DFT results

- surface reaction CH₂CH_ads → CH₂_ads + CH_ads over Mo(111): harmonic transition-state theory on RPBE//rev-vdW-DF2 log10 of the forward rate constant in s⁻¹ (200 °C) 5.0, log10 of the forward rate constant in s⁻¹ (300 °C) 6.5, log10 of the forward rate constant in s⁻¹ (400 °C) 7.5, log10 of the backward rate constant in s⁻¹ (300 °C, per site at unit coverages) 4.1
- *CHCHCHC + *O → *CCHCHC + *OH on Ru(101̄1): harmonic transition-state theory on RPBE//rev-vdW-DF2 log10 of the forward rate constant in s⁻¹ (200 °C, per site at unit coverages) -1.1, log10 of the forward rate constant in s⁻¹ (300 °C, per site at unit coverages) 1.4, log10 of the forward rate constant in s⁻¹ (400 °C, per site at unit coverages) 3.2, log10 of the backward rate constant in s⁻¹ (300 °C, per site at unit coverages) 3.1
- reaction Si(CH3)(N(C(CH3)(NCH3))(CH3))* → Me-amd* + SiCH3* on Ir(111), Me-amd: N,N'-dimethylacetamidinate: harmonic transition-state theory on r2SCAN+rVV10//rev-vdW-DF2 (remark: the same calculation in rev-vdW-DF2 missed its lab check on barriers) log10 of the forward rate constant in s⁻¹ (200 °C) 10.5, log10 of the forward rate constant in s⁻¹ (300 °C) 11.0, log10 of the forward rate constant in s⁻¹ (400 °C) 11.3, log10 of the backward rate constant in s⁻¹ (300 °C, per site at unit coverages) 6.2
- the reaction SiBrCl2* → SiBrCl* + Cl* on Si-terminated tetragonal MoSi2(112): harmonic transition-state theory on rev-vdW-DF2 (remark: this method missed its lab check on barriers; the saddle is mainly another motion than the bond's breaking) log10 of the forward rate constant in s⁻¹ (200 °C) 10.4, log10 of the forward rate constant in s⁻¹ (300 °C) 10.7, log10 of the forward rate constant in s⁻¹ (400 °C) 10.9, log10 of the backward rate constant in s⁻¹ (300 °C, per site at unit coverages) 7.5